Simulation summary

MgO [Fm-3m], Al on Mg's site next to F on O's site / r²SCAN / (0/+2) CTL above the VBM 5.20 eV
AgIn2SbTe2 [Cmc21], Sb on Te's site / r2SCAN+rVV10 with HSE06 band edges / (−1/0) CTL above the VBM 0.07 eV / (−1/0) CTL below the CBM 0.40 eV
SrGa2O4 [P21], F on O's site, site 2a at 0.09 0.48 0.73 / r2SCAN with HSE06 band edges (remark: further charges may be stable) / (−1/+1) CTL above the VBM 4.29 eV / (−1/+1) CTL below the CBM 0.52 eV
rhombohedral Sr7Zr(BO3)6 [R-3, no. 148], point defect Dy(Sr), site 3a: 0 0 0 / HSE06 (remark: further charges may be stable; 4f levels left out) / (0/+1) CTL above the VBM 5.16 eV / (0/+1) CTL below the CBM 0.70 eV
alpha-ZnP2O6 [C2/c, no. 15], point defect O(i) / r2SCAN with HSE06 band edges (remark: further charges may be stable) / (+1/+2) CTL above the VBM 0.25 eV / (+1/+2) CTL below the CBM 6.83 eV / (0/+1) CTL above the VBM 1.94 eV / (0/+1) CTL below the CBM 5.14 eV / (−2/0) CTL above the VBM 3.27 eV / (−2/0) CTL below the CBM 3.81 eV
rhombohedral CaMgSe2 [R-3m, no. 166], point defect Pr(Ca) / r2SCAN with HSE06 band edges (remark: further charges may be stable; 4f levels left out) / (0/+1) CTL above the VBM 2.77 eV / (0/+1) CTL below the CBM 0.60 eV
quartz (SiO2) [P3221, no. 154], C(Si)–S(O) / HSE06 (remark: C_Si–S_O(-2) can rearrange into a lower defect; some electrons of C_Si–S_O(-2) may be the host's own; C_Si–S_O can rearrange into a lower defect; the host may rearrange around C_Si–S_O(-2)) / (−2/−1) CTL above the VBM 7.28 eV / (−2/−1) CTL below the CBM 0.50 eV
benitoite-type BaSi4O9, point defect C(O), Wyckoff position 6k (0.4, 0.26, 0.25) / HSE06 (remark: further charges may be stable) / (−2/−1) CTL above the VBM 4.56 eV / (−2/−1) CTL below the CBM 1.63 eV
corundum (Al2O3), point defect Sb(Al) / HSE06 / (0/+2) CTL above the VBM 4.20 eV / (0/+2) CTL below the CBM 3.89 eV / (−1/0) CTL above the VBM 6.84 eV / (−1/0) CTL below the CBM 1.26 eV / (−2/−1) CTL above the VBM 6.98 eV / (−2/−1) CTL below the CBM 1.12 eV
trigonal ordered W0.5Mo0.5S2 [P-3m1, no. 164], point defect Yb(W) / r2SCAN+rVV10 with HSE06 band edges (remark: further charges may be stable) / (−1/0) CTL above the VBM 0.30 eV / (−1/0) CTL below the CBM 1.05 eV / (−2/−1) CTL above the VBM 0.83 eV / (−2/−1) CTL below the CBM 0.51 eV
tetragonal Al2MoO6 [P42/mnm, no. 136], point defect Ni(Mo) / DD-RSH-CAM (remark: further charges may be stable) / (−1/0) CTL above the VBM 0.83 eV / (−1/0) CTL below the CBM 2.22 eV / (−2/−1) CTL above the VBM 1.84 eV / (−2/−1) CTL below the CBM 1.21 eV
SrSi7N10 [Pc], P on Si's site, site 2a at 0.65 0.38 0.28 / r2SCAN with HSE06 band edges (remark: further charges may be stable) / (−1/+1) CTL above the VBM 4.17 eV / (−1/+1) CTL below the CBM 1.15 eV
tetragonal Cu2BeSiS4 [I-42m, no. 121], point defect H(i) / HSE06 / (−1/+1) CTL above the VBM 1.02 eV / (−1/+1) CTL below the CBM 1.69 eV
La2MgGeO6 [R-3], N on O's site / DD-RSH-CAM / (+2/+3) CTL above the VBM 2.26 eV / (+2/+3) CTL below the CBM 4.83 eV / (−1/0) CTL above the VBM 2.92 eV / (−1/0) CTL below the CBM 4.18 eV
tetragonal Ba4TiSb4 [P42/nmc, no. 137], point defect Sn(Sb) / r2SCAN+rVV10 with HSE06 band edges / (0/+1) CTL above the VBM 0.17 eV / (0/+1) CTL below the CBM 0.91 eV / (−1/0) CTL above the VBM 0.65 eV / (−1/0) CTL below the CBM 0.44 eV
orthorhombic Ge4Se9 [Pca21, no. 29], point defect F(Se), site 4a: 0.15 0.34 0.48 / DD-RSH-CAM / (0/+1) CTL above the VBM 1.46 eV / (0/+1) CTL below the CBM 1.57 eV / (−1/0) CTL above the VBM 1.59 eV / (−1/0) CTL below the CBM 1.44 eV